Ho-doped monoclinic ZrO2 (P21/c) with Ho on 18.8% of cation sites and charge-compensating vacancies on 4.69% of O sites, relaxed lattice parameters and positions (zero stress), one Zr26Ho6O61 SQS, no configurational averaging by r2SCAN+rVV10 (remark: not checked against measurements; the polar phase is strongly distorted; a more distorted form of the stress-free polar phase is lower) => energy above the polar orthorhombic phase (Pca2_1) -7.8 meV per formula unit
Si/Ti co-substituted ZrO2 (monoclinic, P21/c) with cation fractions of 3.12% and 3.12%, respectively, relaxed lattice parameters and positions (zero stress), one Zr30SiTiO64 SQS, no configurational averaging by DFT-LDA (remark: not checked against measurements; the polar phase is strongly distorted) => energy above the polar orthorhombic phase (Pca2_1) -38.8 meV per formula unit
magnesium and niobium co-doped ZrO2, antipolar orthorhombic phase (Pbca), at 6.25% and 12.5% of cation sites, respectively, relaxed lattice parameters and positions (zero stress), one Zr26Nb4Mg2O64 SQS, no configurational averaging by r2SCAN meta-GGA (remark: not checked against measurements) => energy above the polar orthorhombic phase (Pca2_1) -2.4 meV per formula unit
tetragonal (P42/nmc) Hf0.5Zr0.5O2 co-doped with La on 6.25% and Ce on 3.12% of the cation sites, with compensating vacancies on 1.56% of the O sites, relaxed lattice parameters and positions (zero stress), one Zr15Hf14La2CeO63 SQS, no configurational averaging by DFT-LDA (remark: the same calculation in r2SCAN+rVV10 missed its lab check) => energy above the polar orthorhombic phase (Pca2_1) -3.8 meV per formula unit
monoclinic (P21/c) Hf0.5Zr0.5O2 with Si on 6.25% of the cation sites and Ce on 6.25% of the cation sites, stress-free, one quasi-random Hf14Zr14Si2Ce2O64 cell by HSE06 on r2SCAN+rVV10 geometries (remark: not checked against measurements; the monoclinic phase is strongly distorted) => energy above the polar orthorhombic phase (Pca2_1) -57.8 meV per formula unit
non-polar orthorhombic (Pbcn) HfO2 with Ba on 3.12% of the cation sites and W on 3.12% of the cation sites, stress-free, one quasi-random Hf30BaWO64 cell by DFT (PBEsol) (remark: not checked against measurements) => energy above the polar orthorhombic phase (Pca2_1) 28.6 meV per formula unit
Y/P co-substituted HfO2 (monoclinic, P21/c) with cation fractions of 6.25% and 6.25%, respectively, relaxed lattice parameters and positions (zero stress), one Hf28Y2P2O64 SQS, no configurational averaging by DFT (PBEsol) (remark: not checked against measurements) => energy above the polar orthorhombic phase (Pca2_1) -59.9 meV per formula unit
antipolar orthorhombic HfO2 (space group Pbca) with an anion-site C fraction of 1.56% and a compensating O-site vacancy fraction of 1.56%, fully relaxed Hf32CO62 supercell by DFT-LDA (remark: not checked against measurements) => energy above the polar orthorhombic phase (Pca2_1) -15.4 meV per formula unit